First-principles data

ordered Sn0.25Si0.75 (space group R3m), -0.8% biaxial strain in the (0001) plane
functional: B1WC
calculated energy band gap: 0.73 eV

Ba2LaSbO6 (space group R-3)
functional: LDA
calculated energy band gap: 4.24 eV

Mg2ZnCdTe4 (space group Pm), -2.4% biaxial strain in the (001) plane
functional: OFR2
calculated energy band gap: 1.80 eV

HfO2 (space group P42/nmc)
functional: HSE06
calculated direct band gap: 6.412 eV
experimental value: HfO2 (phase not stated): smallest direct gap = 5.9 eV

Y2ZrInO (space group P4/mmm)
functional: PBEsol
cell volume per atom: 19.9 Å³ per atom

Ba10LaMg (space group I4/mmm)
functional: MACE-MPA-0 (machine-learned potential)
remark: doubtful: it relaxed to a cell whose proportions differ from the given one's by over 8%; without LO-TO splitting
highest optical phonon frequency at Γ: 115 cm^-1

inverse perovskite La3InO, at 0.5 GPa
functional: r²SCAN+SOC
cell volume per atom: 26.1 Å³ per atom

ordered Ca3Al0.5Ga1.5As4 (space group P1)
functional: LDA
mixing energy relative to Ca3Al2As4 and Ca3Ga2As4 in the C2/c structure: -0.016 meV atom⁻¹

Sr2AuN (space group R-3m)
functional: r²SCAN
remark: doubtful: two programs disagree under PBEsol
harmonic mean of the directional hole effective masses: 1.677 m_e

ordered Ga0.6In0.4As0.8Sb0.2 (space group R3m)
functional: PET-OMat-S+D3(BJ) (machine-learned potential)
Voigt–Reuss–Hill shear modulus: 26.94 GPa
Young's modulus E in the Hill approximation: 69.36 GPa
elastic tensor component C11: 90.24 GPa
elastic tensor component C12: 34.96 GPa
elastic tensor component C13: 32.45 GPa
elastic tensor component C33: 110.2 GPa

TiSiC2 (space group P3m1)
functional: PET-MAD-S 1.6 (machine-learned potential)
B_0: 187 GPa

Ag2HgPbS2TeSe (space group P1)
functional: MACE-MPA-0 (machine-learned potential)
remark: without LO-TO splitting
highest optical phonon frequency at Γ: 244 cm^-1

Ba2Cd6BiSb (space group Amm2)
functional: PBEsol
formation energy per atom: -0.43 eV per atom

Ba2MgO3 (space group Immm)
functional: rigid-ion Morse (force field)
remark: without LO-TO splitting
highest optical phonon frequency at Γ: 461 cm^-1

ordered GeS0.5Te0.5 (space group Cm), +1% biaxial strain in the (001) plane
functional: PBEsol
a: 7.201 angstrom
unit-cell parameter b: 4.021 angstrom
unit cell dimension c: 6.762 angstrom
mass density: 5.492 g/cm^3
average nearest-neighbor distance ⟨d_NN⟩: 2.584 angstrom
min. Te–1NN distance: 2.791 angstrom

ordered Hf0.5ZrTi0.5N (space group Pm)
functional: PBEsol
remark: without LO-TO splitting
highest optical phonon frequency at Γ: 575 cm^-1

RbCd2BO3BrCl (space group R3)
functional: r²SCAN+D3(BJ)
formation energy per atom: -1.85 eV per atom

ordered Ta0.5Nb0.5C (space group P-6m2)
functional: rMS-RPBEl
formation energy per atom: -0.42 eV per atom

LuBrI2 (space group P21/m)
functional: rVV10
calculated energy band gap: 2.33 eV

VRuBi (space group F-43m)
functional: r²SCAN
cell volume per atom: 19.3 Å³ per atom

ZnGa2SnN4 (space group I-4)
functional: mBJ
CBM effective mass: 0.19 m_e

Cd2MnI5Cl (space group Cm)
functional: r²SCAN
net magnetic moment μ: 0.56 μB per atom

ilmenite-type ZnSnO3 (space group R-3), +3% biaxial strain in the (0001) plane, other dimensions held
functional: PBEsol
remark: doubtful
orientationally averaged electronic relative permittivity ε_r,∞: 5.187
directionally averaged long-wavelength refractive index: 2.278

BaTaO3 (space group P4/mmm)
functional: PBEsol
cell volume per atom: 13.5 Å³ per atom

Ba2Pt3Ga (space group Pmm2)
functional: BEEF-vdW
N(E) within ~0.2 eV of E_F: 0.454 states/eV per atom

HfTi2Fe6Sn3 (space group Immm)
functional: PET-OMat-S (machine-learned potential)
Voigt–Reuss–Hill shear modulus: 103.5 GPa
Young's modulus E in the Hill approximation: 259.5 GPa
highest Gamma-point phonon wavenumber of the calculated cell: 277.7 cm^-1
mixing energy relative to TiFe2Sn and HfFe2Sn in the Fm-3m structure: 5.274 meV atom⁻¹
Poisson's ratio from the Hill-averaged bulk and shear moduli: 0.254
polycrystalline longitudinal elastic wave velocity v_l: 5.768 km/s

Co4ZrTaSi4 (space group Cmmm), +0.8% biaxial strain in the (001) plane
functional: PET-MAD-S 1.6 (machine-learned potential)
wavenumber of the lowest-lying optical phonon at the Brillouin zone centre (negative if imaginary): 76.94 cm^-1

SnB2TiS6 (space group R-3), -0.5% biaxial strain in the (0001) plane
functional: r²SCAN
total energy per atom referenced to zero strain: 0.375 meV atom⁻¹
mean biaxial stress (tension positive): -0.592 GPa

RhAl3S6 (space group R-3)
functional: PBEsol
elastic tensor component C13: 51.45 GPa
elastic tensor component C33: 119.5 GPa
elastic tensor component C44: 50.12 GPa
Poisson's ratio from the Hill-averaged bulk and shear moduli: 0.246
polycrystalline longitudinal elastic wave velocity v_l: 6.441 km/s
polycrystalline transverse sound velocity: 3.738 km/s

Ba2CaNbO6 (space group C2/m), -3% uniaxial strain along [100]
functional: PBEsol
cell volume per atom: 14.8 Å³ per atom

TiV2Au (space group F-43m)
functional: r²SCAN
mass density: 9.668 g/cm^3
average nearest-neighbor distance ⟨d_NN⟩: 2.684 angstrom
a: 6.199 angstrom
mean bond length between the Au site and its 8 nearest neighbours: 2.684 angstrom

AlB2 (space group P6/mmm), +1% uniaxial strain along [0001], other dimensions held
functional: HISS
N(E) within ~0.2 eV of E_F: 0.105 states/eV per atom
total energy per atom referenced to zero strain: 1.198 meV atom⁻¹
σ_uniaxial (tensile > 0): 4.003 GPa